low-density amorphous structure of InGaZnO₄ at 5.53 grams per cubic centimetre, Zn atom (neighbours O at 1.87, 1.95 and 2.19 Å; H at 1.69 Å; nearest metal Ga at 2.91 Å; 1.69 Å from the defect) at an O vacancy holding one H (charge -1; as H on metal; the missing O was bonded to 1 Ga and 3 Zn; nearest metals Zn at 2.0 Å, Ga at 2.2 Å, Zn at 2.5 Å, Zn at 2.5 Å and Zn at 2.7 Å) by r²SCAN ΔSCF (remark: not checked against measurements; a learned potential made the glass; it may ionize in a larger cell; metals trap two of the electrons, and in HSE06 such forms are almost never as stable as charge +1; without the cell's charged background, about 0.2 eV higher per unit of positive charge) -> core-level Zn 2p binding-energy shift (relative to its element's mean in the defect-free film) 0.45 eV